Computed values

We ran a mean-field microkinetic model on r²SCAN+rVV10//rev-vdW-DF2 (worse than guessing on published processes) on the thermal ALD cycle ScI₃ → purge → AlH(CH₃)₂ → purge for Al₃Sc on the Al/Sc-terminated (111) surface of Al₃Sc (doses: 10 Pa for 2 s then 100 Pa for 10 s, with 5 s purges) (remark: this model missed its lab check; saturation is unsure, as dense layers rebuild the surface; the cycles deposit an excess of the co-reactant's metal, with solid C favoured; the co-reactant alone keeps depositing its own metal) and found that its net Sc GPC at 200 °C is 0.00 atoms/nm².